Calculated properties

r2SCAN run on Sc2GeTe in P-6m2 finished: phonon-limited resistivity at 300 K along the most conductive direction (r2SCAN) = 29.96 μΩ·cm, r2SCAN electrical resistivity anisotropy ratio (max/min) = 1.78, r2SCAN electron-phonon resistivity at 77 K in the Ziman approximation = 4.39 μΩ·cm, r2SCAN phonon-limited TCR at 300 K = 0.37 % per K, Drude momentum relaxation time at T = 300 K calculated with r²SCAN = 32.9 fs, intraband plasma energy at the r2SCAN level = 2.06 eV
r2SCAN run on Ti2TcRh in Fm-3m finished: phonon-limited resistivity at 300 K along the most conductive direction (r2SCAN) = 8.94 μΩ·cm, r2SCAN electrical resistivity anisotropy ratio (max/min) = 1, r2SCAN electron-phonon resistivity at 77 K in the Ziman approximation = 0.85 μΩ·cm, r2SCAN phonon-limited TCR at 300 K = 0.393 % per K, Drude momentum relaxation time at T = 300 K calculated with r²SCAN = 36.0 fs, intraband plasma energy at the r2SCAN level = 3.90 eV